DFT results

| Compound | Theory | Remark | Distance to the nearest Cu atom (at the step's foot) [Å] | Bader charge (at the step's foot) [e] | Magnitude of its Hirshfeld spin moment (at the step's foot) [μB] |
|---|---|---|---|---|---|
| single Cu adatom at a close-packed step on Cu(100) with 50% Ge in the edge row, at every other site | r2SCAN+rVV10 | the added element's arrangement is assumed | 2.39 | 0.03 | 0.00 |